DFT results

At the DFT-LDA level, C4CrSiTi2 (space group P3m1, #156) shows a density of states within about 0.2 eV of the Fermi level of 0.340 states/eV per atom, a spin polarisation near the Fermi level of 1.64 % and a largest spin moment on one atom of 1.466 μB.

According to HSE06+D3(BJ), Zr2GeAsTe2 (space group P-4m2) has a density of states within about 0.2 eV of the Fermi level of 0.236 states/eV per atom.